Computed values

SevenNet-l3i5 (machine-learned potential) gives orthorhombic MgSn2S2Se (Immm) (remark: without LO-TO splitting) a highest phonon wavenumber at q = 0 (without LO–TO splitting) of 197 cm⁻¹.

HSE predicts that tau-MnAl (P4/mmm) (-1% uniaxial strain along [100]) (remark: doubtful; without LO-TO splitting) has a highest phonon wavenumber at q = 0 (without LO–TO splitting) of 268 cm⁻¹.

GGA-PBEsol predicts that La3ZnN (P4/mmm) (remark: without LO-TO splitting) has a highest phonon wavenumber at q = 0 (without LO–TO splitting) of 368 cm⁻¹.

PET-OMAD-S (machine-learned potential) predicts that orthorhombic Sc2ZrN (Immm) (remark: without LO-TO splitting) has a highest phonon wavenumber at q = 0 (without LO–TO splitting) of 528 cm⁻¹.